According to HISS, an O vacancy near the interface of SiO2 on the polar faces of 4H-SiC (model 3) (3.2 Å into the amorphous SiO2 from interface 1, the Si face, (0001), of 4H-SiC against SiO2, at a site bonded to 2 Si) (remark: one site in one model; the same calculation in HSE06 missed its lab check) has an effective U for charge state +1 of -1.46 eV, an effective U for charge state 0 of 6.48 eV and an effective U for charge state -1 of -1.97 eV.
According to HISS, V_Ga near the interface of pseudomorphic Al0.5Ga0.5N on GaN(0001) (depth 4.1 Å in Al0.5Ga0.5N from interface 1, GaN Ga-face (0001) contacting Al0.5Ga0.5N, bonded to 4 N) (remark: one site in one model; the defect moves or rebonds away from this site; not converged with the cell's size; the same calculation in HSE06 missed its lab check) has an effective U for charge state +3 of 0.87 eV.